Computed values

At the harmonic transition-state theory on r2SCAN+rVV10//rev-vdW-DF2 level, bond cleavage in MoO2NBr* yielding MoO2N* and Br* on the Mo/N-terminated (001) facet of β-phase Mo2N (remark: the same calculation in rev-vdW-DF2 missed its lab check on barriers) shows a log10 of the forward rate constant in s⁻¹ (200 °C) of 12.3, a log10 of the forward rate constant in s⁻¹ (300 °C) of 12.3, a log10 of the forward rate constant in s⁻¹ (400 °C) of 12.4 and a log10 of the backward rate constant in s⁻¹ (300 °C, per site at unit coverages) of 9.2. According to r2SCAN, interstitial O in amorphous In-Ga-Zn oxide (In:Ga:Zn = 2:3:1) (at a site where it rests at charge 0 as a peroxide ion, with O bonded to In at 2.12 Å, In at 2.19 Å, and O bonded to Ga at 2.00 Å, Ga at 2.03 Å) (remark: a learned potential made the glass; not checked against measurements, and a related check on crystals missed; the RPA puts such levels lower in energy; one site in one model) has a transition level below conduction band (0/-2) of 0.97 eV. At the rev-vdW-DF2 level, the band of the N-H stretch of NH bonded to C and two Cu (one mode per cell) at the reacting site after the step aniline → NHPh* + H* (aniline dissociates at a bond to H) on clean Cu(111) (cell area 0.9 nm²) (remark: not checked against measurements; the product may have lower forms) shows an infrared intensity (per cell, field normal to the surface) of 0.8 km/mol. According to r2SCAN-D4//ωB97X-D3(BJ), the gas-phase ion-pair formation e⁻ + Ir(hfac)(cod) → Ir(cod)⁺ + hfac⁻ + e⁻ (cod: 1,5-cyclooctadiene, hfac: hexafluoroacetylacetonato) (remark: not checked against measurements) has a thermochemical threshold energy at 0 K of 7.28 eV. According to r2SCAN+rVV10, C-for-Se substitution in a freestanding 2H-phase WSe2 monolayer has a most stable charge with Fermi level in mid gap of 0.00 e. At the ωB97M-V//ωB97X-D3(BJ) level, gaseous Fe(CO)3(SMe2) (name: tricarbonyl(dimethyl sulfide)iron) (remark: a ground state's spin is unsure) shows a change in the cation's energy on relaxing from the neutral's geometry of -0.62 eV. At the rev-vdW-DF2 level, SiH3 adsorbed on Si-terminated hexagonal MoSi2(10-11) (remark: this method missed its lab check; some starts fell apart, so it may be short-lived) shows a formation energy (against SiH4(g) and H2(g)) of -0.80 eV. At the r2SCAN level, C on Zr's site in monoclinic ZrO2 (space group P21/c) (neutral, C relaxed off the site, like an interstitial beside a vacancy) shows a distance from C to O (the 2 nearest O among the neighbors of C and of its starting site) of 1.28 Å, a stretching force constant between C and O (the 2 nearest O among the neighbors of C and of its starting site) of 36.8 eV/Å², a distance from C to O (the 3rd nearest O among the neighbors of C and of its starting site) of 1.31 Å, a stretching force constant between C and O (the 3rd nearest O among the neighbors of C and of its starting site) of 29.0 eV/Å², a distance from C to O (the 4th nearest O among the neighbors of C and of its starting site) of 2.58 Å and a stretching force constant between C and O (the 4th nearest O among the neighbors of C and of its starting site) of -0.2 eV/Å². At the rev-vdW-DF2 level, Ru(cyclo[CCHCHCHCHCH])(chd) adsorbed on Al-terminated RuAl(100) (chd: 1,3-cyclohexadiene) shows a shortest bond from adsorbate Ru to surface Al of 2.56 Å, a shortest bond from adsorbate Ru to surface Ru of 3.04 Å, a shortest bond from adsorbate C to surface Al of 2.20 Å, a longest Ru-C bond length within the adsorbate of 2.33 Å and a longest C-C bond length within the adsorbate of 1.53 Å. According to HSE06 ΔSCF, a Si atom (bonded to 1 H at 1.46 Å, 1 O at 1.64 Å and 2 Si at 2.35 to 2.36 Å; 0.7 Å into the Si from the interface) in a stack of SiO2 on Si(001) under 1.5% biaxial tension (remark: atoms' shifts narrowly missed their lab check; one small model of the interface; the frozen core made Si's shifts 12% too large in test molecules) has a core-level Si 2p binding-energy shift (relative to the mean line inside the Si) of 0.91 eV. At the PBEsol level, polar Pca2₁ ZrO2 containing Be on 3.12% of cation sites together with compensating O-site vacancies on 1.56% of O sites ((111) growth plane, -2% biaxial strain, disorder represented by a single quasi-random Zr31BeO63 supercell) (remark: not checked against measurements) shows a mean static permittivity (at fixed strain) of 24.9, a static permittivity normal to the film (at fixed strain) of 26.9, a mean optical permittivity of 5.44, a static permittivity along the long axis a (at fixed strain) of 21.4, a static permittivity along b (at fixed strain) of 26.5 and a static permittivity along the polar axis c (at fixed strain) of 26.9. At the harmonic transition-state theory on rev-vdW-DF2 level, the reaction RuO(cod)* → RuO* + cod* on Ru(0001) (cod: 1,5-cyclooctadiene) (remark: this method missed its lab check on barriers; the saddle has no imaginary mode on a rigid slab; DFT didn't follow the whole path) shows a log10 of the forward rate constant in s⁻¹ (200 °C) of -1.8, a log10 of the forward rate constant in s⁻¹ (300 °C) of 0.6, a log10 of the forward rate constant in s⁻¹ (400 °C) of 2.2 and a log10 of the backward rate constant in s⁻¹ (300 °C, per site at unit coverages) of 1.5. According to r2SCAN + Boltzmann transport with a constant mean free path, Pd4La3Ge4 (space group Immm) (r2SCAN-optimized geometry with lattice parameters a < b < c) (remark: not checked against measurements) has a transverse orbital magnetoresistance Δρ/ρ (averaged over three axes, with field times mean free path at 100 T nm) of 2.9 %, a transverse orbital magnetoresistance Δρ/ρ (averaged over three axes, with field times mean free path at 1000 T nm) of 71 %, a longitudinal orbital magnetoresistance Δρ/ρ (averaged over three axes, with field times mean free path at 100 T nm) of 0.99 % and a longitudinal orbital magnetoresistance Δρ/ρ (averaged over three axes, with field times mean free path at 1000 T nm) of 15 %. According to HSE06, Zr on Mg's site in MgO (space group Fm-3m) (in its lowest form at each charge) (remark: the supercell may bias an open shell's anisotropy; not checked against measurements) has a change in formation energy at a hydrostatic volume change of -1.5% (charge 0) of 165 meV, a change in formation energy at a hydrostatic volume change of +1.5% (charge 0) of -158 meV, a change in formation energy at -2% biaxial strain in the (001) plane in the most favourable orientation (charge 0) of 273 meV, a change in formation energy at +2% biaxial strain in the (001) plane in the most favourable orientation (charge 0) of -286 meV, a change in formation energy at -1% strain under uniaxial stress along [110] in the most favourable orientation (charge 0) of 57 meV and a change in formation energy at +1% strain under uniaxial stress along [110] in the most favourable orientation (charge 0) of -82 meV. According to optB88-vdW//rev-vdW-DF2, a (10-10)-oriented tantalum disilicide surface (space group P6_422) (outer planes as cut: Si/Ta2/Si/Si2 at depths of 0.0/0.8/1.5/2.2 Å) (remark: not checked against measurements) has a surface energy (at mid-range chemical potentials) of 2.56 J/m². According to transition-state theory on rev-vdW-DF2//r2SCAN+rVV10, MoCl5 adsorbed on a full inhibitor layer of HCOOH (bound by HCOOH + NH2* → CHO2* + NH3; 4.3 per nm²) on amorphous Si3N4 with 4.3×10¹⁴ cm⁻² NH2 and 4.3×10¹⁴ cm⁻² NH (1.16 nm² supercell) (remark: not checked against measurements; one patch of a glass that a learned potential made; the slab has a lower form; with estimated vibrations) has a Arrhenius activation energy of molecular desorption (400 °C) of 0.92 eV, a log10 of the rate constant of molecular desorption in s⁻¹ (250 °C) of 8.8, a log10 of the rate constant of molecular desorption in s⁻¹ (400 °C) of 10.8 and a log10 of the rate constant of molecular desorption in s⁻¹ (550 °C) of 12.0. At the PBE0-D3(BJ)//ωB97X-D3(BJ) level, the gas-phase dissociative ionization e⁻ + MoO2FCl → MoO2F⁺ + Cl + 2 e⁻ (remark: not checked against measurements) shows a thermochemical threshold energy at 0 K of 13.85 eV. At the optB88-vdW//rev-vdW-DF2 level, the reaction ZrCl4* + H* → ZrCl3* + HCl* on Si-terminated ZrSi2(021) (axes c < a < b) (remark: this method puts whole depositions too far uphill) shows a reaction energy (each species adsorbed separately) of 1.36 eV. According to harmonic transition-state theory on r2SCAN+rVV10//rev-vdW-DF2, SiCl3CH3* dissociation to SiCl2CH3* + Cl* at the (111) surface of iridium (remark: the same calculation in rev-vdW-DF2 missed its lab check on barriers) has a log10 of the forward rate constant in s⁻¹ (200 °C) of 7.2, a log10 of the forward rate constant in s⁻¹ (300 °C) of 8.0, a log10 of the forward rate constant in s⁻¹ (400 °C) of 8.6, a log10 of the backward rate constant in s⁻¹ (300 °C, per site at unit coverages) of -5.4 and a log10 of the reaction probability per collision from the gas (300 °C) of -2.2. According to LAK ΔSCF on r2SCAN geometries, a Zn atom (neighbours O at 1.91, 1.96, 1.99 and 2.03 Å; nearest metal Zn at 2.91 Å) in amorphous InGaZnO4 (cooled at 270 K/ps) (defect-free, quenched sample 2) (remark: not checked against measurements; a learned potential made the glass) has a core-level Zn 2p binding-energy shift (relative to its element's mean in the defect-free film) of 0.00 eV. According to rev-vdW-DF2//r2SCAN+rVV10, the etch step *NH + HBr(g) → Br (on 1 Al) + *NH-H (HBr splitting its H-Br bond) on AlN(10-10) surface with one terminal Al-F bond per top-layer Al and one terminal N-H bond per top-layer N (0.93 nm² surface cell) (remark: not checked against measurements) has an adsorption energy before reaction (negative if bound) of -0.38 eV and a reaction energy (from the separated reactants to the product) of 1.70 eV. According to B2GP-PLYP-D3(BJ)//ωB97X-D3(BJ), the gas-phase dissociative ionization e⁻ + Ti(OMe)2 → Ti(OMe) + OCH3⁺ (rearranged) + 2 e⁻ (remark: not checked against measurements; a ground state's spin is unsure) has a thermochemical threshold energy at 0 K of 12.30 eV. At the DD-PBE0 on HSE06 geometries level, N_O–Si_In in cubic indium sesquioxide (charge +1, spin 1/2, on the In site with 6 O at a mean 2.19 Å, about C1 symmetry, nucleus: Si with 4 O at 1.68 to 1.69 Å, part of the defect, 2.82 Å from the atom with the most spin) (remark: this charge is never the stable one; the isotropic part lacks core polarization) shows an isotropic ²⁹Si hyperfine coupling a of 7.03 MHz and an axial ²⁹Si hyperfine coupling b (A∥ = a + 2b) of -0.32 MHz. At the HSE06 level, interstitial H near the interface of Hf0.5Zr0.5O2/SiO2 on Si(001) (1.5 Å into the amorphous Hf0.5Zr0.5O2 from interface 3, the second interface of SiO2 with Hf0.5Zr0.5O2, bonded to 1 O at charge +1, bonded to 1 Hf at charge -1) (remark: one site in one model) shows a net spin moment (charge state 0) of 1 μB, a length of the H atom's shortest bond, to Hf (charge state 0) of 2.394 Å, an intrinsic atomic orbital (IAO) charge of the H atom (charge state 0) of 0.01 e and a largest Hirshfeld spin of one atom, on H (charge state 0) of 0.56 μB. According to r2SCAN+rVV10, polar orthorhombic (Pca21) ZrO2 with Y on 3.12% of the cation sites and Nb on 3.12% of the cation sites (stress-free, one quasi-random Zr30YNbO64 cell, uniform polarization reversal with the polar and spacer layers swapping roles) (remark: this method missed its lab check; another path to the same state is lower; real films switch at far lower fields) has an intrinsic coercive field from the path's steepest slope (forward) of 15.5 MV/cm and an intrinsic coercive field from the path's steepest slope (backward) of 15.6 MV/cm. At the RPBE at r2SCAN's lattice level, Zn on Si's site next to interstitial H in diamond cubic Si (space group Fd-3m) (charge 0, C1 but nearly Cs symmetry) shows a bond length H-Si (at the defect, 64-site cell, one k-point) of 1.516 Å. According to LAK + Boltzmann transport with a constant mean free path, Ni3Ti-type Pt3Ti (after r2SCAN structural relaxation) (remark: the same calculation in r2SCAN missed its lab check) has an apparent carrier density from the size of the mean Hall coefficient at 295 K of 0.168 ×10²² cm⁻³ and a Hall mobility at 295 K per nm of mean free path of 5.52 cm²/(V s). According to r2SCAN-D4//ωB97X-D3(BJ), the gas-phase dissociative ionization e⁻ + Mo(NtBu)(NMe2) → Mo(NMe2)⁺ + NtBu + 2 e⁻ (remark: not checked against measurements) has a thermochemical threshold energy at 0 K of 10.68 eV. At the CCSD(T)//ωB97X-D3(BJ) level, the gas-phase ion-pair formation e⁻ + AlCl3(SMe2) → AlCl3⁻ + Me2S⁺ + e⁻ (remark: not checked against measurements) shows a thermochemical threshold energy at 0 K of 8.56 eV. According to optB88-vdW//rev-vdW-DF2, the reaction SiBr2N(CH3)2* → SiBrN(CH3)2* + Br* on Si-terminated NbSi2(10-12) (remark: not checked against measurements) has a reaction energy (each species adsorbed separately) of -0.42 eV. At the CCSD(T)//ωB97X-D3(BJ) level, the gas-phase ion-pair formation e⁻ + GeCp(OH) → Ge(OH)⁺ + Cp⁻ + e⁻ (remark: not checked against measurements) shows a thermochemical threshold energy at 0 K of 7.90 eV. According to HSE06, nitrogen in place of oxygen plus added hydrogen close to where amorphous Al2O3 meets the (001) surface of bixbyite-phase In2O3 (located in bixbyite-type In2O3 at a distance of 0.1 Å from interface 1) (remark: one site in one model; shallow levels aren't counted; the passivant doesn't stay bonded at the defect; includes a wider rearrangement of the stack) has a stable charge with the Fermi level at the VBM of bixbyite In2O3 of 4 e and a stable charge with the Fermi level at the CBM of bixbyite In2O3 of 0.00 e.